With PBEsol, we obtain for the (001) surface of ordered Hf0.5Zr0.5N [I4_1/amd, #141] (9.1 Å film) a mean density of states in a window of roughly ±0.2 eV centred on EF of 0.404 states/eV per atom.
Calculations on Sb incorporated on the Ta sublattice (Sb_Ta) in a sheet of tantalum diselenide (TaSe2) (25% Sb) with PW91 (remark: doubtful) yield a mean density of states in a window of roughly ±0.4 eV centred on EF of 0.443 states/eV per atom.